{"compound": "Y₂Cs₂S₃Te", "space_group": "#156", "method": "TASK", "theoretical band gap [eV]": 2.16}
{"compound": "CaAl2Si2-type Cd₂BaAs₂", "system": "at 1 GPa", "method": "PET-OMat-S (machine-learned potential)", "volume [Å³ per atom]": 27.9}
{"compound": "RuSc₂Mg", "space_group": "#123", "method": "DFT-LDA", "lowest optical phonon at the zone centre (negative if imaginary) [cm⁻¹]": 137.0}
{"compound": "Cu₂YGe₂", "space_group": "#139", "method": "LAK", "volume [Å³ per atom]": 17.3}